Calculated properties

Compound	Space group	System	Method	Remark	Result
tetragonal BaTiO3	-	Va_O center, Wyckoff site 1b, x = 0.5, y = 0.5, z = 0.04	r2SCAN with HSE06 band edges	further charges may be stable; By its imaginary polar vibration the perfect crystal would distort at 0 K, and these numbers are for the undistorted form	ε(+/2+) − Ev 3.11 eV; Ec − ε(+/2+) 0.20 eV
monoclinic SnNbF7	P2_1/m	Va_F center, 2e site (0.38, 0.25, 0.42)	r2SCAN+rVV10 with HSE06 band edges	By its imaginary polar vibration the perfect crystal would distort at 0 K, and these numbers are for the undistorted form	ε(0/+) − Ev 3.34 eV; Ec − ε(0/+) 1.08 eV; ε(-/0) − Ev 4.12 eV; Ec − ε(-/0) 0.31 eV
alpha-quartz SiO2	P3_221	(C_O + H_i) complex	DFT-r2SCAN	-	ε(0/+) − Ev 0.75 eV; ε(-/0) − Ev 4.33 eV
rhombohedral Li4Ta3NbO12	R3	W_Ta center, site 3a: 0 0 0.39	DFT-HSE06	-	ε(0/+) − Ev 4.12 eV; Ec − ε(0/+) 1.06 eV; ε(-/0) − Ev 4.35 eV; Ec − ε(-/0) 0.83 eV; ε(2-/-) − Ev 4.55 eV; Ec − ε(2-/-) 0.63 eV
hexagonal CdSe	P6_3mc	Cd_i center	r2SCAN+rVV10 with HSE06 band edges	further charges may be stable	ε(+/2+) − Ev 1.49 eV; Ec − ε(+/2+) 0.06 eV; ε(0/+) − Ev 1.54 eV; Ec − ε(0/+) 0.02 eV
orthorhombic HgCd2SeS2	Cmc2_1	In_Cd center	r2SCAN+rVV10 with HSE06 band edges	-	ε(0/+) − Ev 1.38 eV; Ec − ε(0/+) 0.01 eV
triclinic Ga7AlO12	P-1	Ga_i center	DFT-HSE06	-	ε(+/3+) − Ev 3.71 eV; Ec − ε(+/3+) 0.67 eV
NbO(AsO4)	P4/n	O vacancy, site 2c at 0.25 0.25 0.73	DD-RSH-CAM	further charges may be stable	ε(+/2+) − Ev 4.52 eV; Ec − ε(+/2+) 1.81 eV
tetradymite (Bi2Te2S)	-	N_S center	DFT-HSE06	-	ε(-/0) − Ev 0.00 eV; Ec − ε(-/0) 0.78 eV
hexagonal GaS	P-6m2	Cl_S center, 2i site at (2/3, 1/3, 0.15)	r2SCAN+rVV10 with HSE06 band edges	-	ε(0/+) − Ev 1.61 eV; Ec − ε(0/+) 0.78 eV; ε(-/0) − Ev 1.69 eV; Ec − ε(-/0) 0.70 eV
orthorhombic Cu2HgSiSe4	Pmn2_1	Nd_Hg center	r2SCAN with HSE06 band edges	4f levels left out	ε(0/+) − Ev 1.04 eV; Ec − ε(0/+) 0.01 eV
tetragonal AgCd2GaSe4	I-42m	Ag_Cd center	r2SCAN+rVV10 with HSE06 band edges	-	ε(-/0) − Ev 0.51 eV; Ec − ε(-/0) 0.93 eV
stannite Cu2ZnGeSe4	I-42m	Zn vacancy	r2SCAN with HSE06 band edges	further charges may be stable	ε(-/0) − Ev 0.02 eV; Ec − ε(-/0) 0.78 eV; ε(2-/-) − Ev 0.22 eV; Ec − ε(2-/-) 0.59 eV
Rb6InP3S14	C2/c	In vacancy	DD-RSH-CAM	-	ε(0/+) − Ev 1.15 eV; Ec − ε(0/+) 3.06 eV; ε(-/0) − Ev 1.46 eV; Ec − ε(-/0) 2.75 eV
CaAgSb	Pnma	interstitial H	DFT-HSE06	-	ε(-/0) − Ev 0.00 eV; Ec − ε(-/0) 0.42 eV
cubic Ca3Al2Si3O12	Ia-3d	N_O center	DFT-HSE06	-	ε(+/2+) − Ev 1.34 eV; Ec − ε(+/2+) 5.72 eV; ε(0/+) − Ev 1.58 eV; Ec − ε(0/+) 5.49 eV; ε(-/0) − Ev 3.16 eV; Ec − ε(-/0) 3.91 eV